crystal  symmetry  theory  remark  ΔEf [eV/atom]
ScCuPtSn  F4̄3m  r2SCAN+rVV10  -  -0.7
In₂Si₂O₇  C2/m  LDA  -  -2.6
Sn2S3Se  P3m1  r2SCAN+D3(BJ)  doubtful: it relaxed to a cell whose proportions differ from the given one's by over 8%  -0.2
Zn2SnTe4  I-4  N12  doubtful: it includes the strain energy of another functional's geometry  -0.3
Be₂Ge₂BiSb₃  C2  r²SCAN  -  0.1
Mo₂IrRh  P4/mmm  optB88-vdW  -  -0.3
CaAl4As4Se  R3m  PET-OMat-S (machine-learned potential)  -  -0.7
ScGaN2  P4/nmm  PBEsol  -  -1.1
BeCuAgGeSe₄  I4̄  BLYP  -  -0.4
SrPdCl6  R-3m  r²SCAN  -  -1.4
NiAgCu₃  R3m  MACE-MPA-0 (machine-learned potential)  -  0.1
BaAlIn₂Ge  Imm2  PET-OMat-S (machine-learned potential)  -  -0.3
Tl₇Sn₃  C2/m  PBEsol  -  0.0
CaP  P-6m2  OFR2  -  -1.1
CaTiF₅  C2/c  PBEsol  -  -3.6
NaSnI₃  Cmc2₁  r2SCAN+rVV10  -  -1.1